Simulation summary

The band of the antisymmetric C-H stretch of CH3 bonded to Si (6 modes per cell) at the reacting site before the step Cl* + SiMe3* → SiMe3Cl (earlier: SiMe3Cl dissociates at its bond to Cl) on uncovered (111) face of iridium (A_cell = 1.0 nm²) was studied in r²SCAN+rVV10 (remark: such values missed their lab check in r2SCAN+rVV10), where its lower end of the band's harmonic frequency range equals 3052 cm^-1 and its harmonic wavenumber of the highest mode in the band equals 3070 cm^-1.

The band of the Si-O stretch of OH bonded to Si (mixed with the motion of the slab's own bonds; 2 modes per cell) at the reacting site after the step O-H* + Si(nPr)Cl3 → O-SiCl3* + C3H8 on α-cristobalite SiO2(101) with 4.9 single silanols per nm² (1.6 nm² cell) was studied in r²SCAN+rVV10 (remark: such values missed their lab check in r2SCAN+rVV10; the product may have lower forms), where its lower end of the band's harmonic frequency range equals 953 cm^-1, its harmonic wavenumber of the highest mode in the band equals 979 cm^-1, its harmonic vibrational frequency for an electric field normal to the surface equals 963 cm^-1 and its harmonic wavenumber for an electric field parallel to the surface equals 974 cm^-1.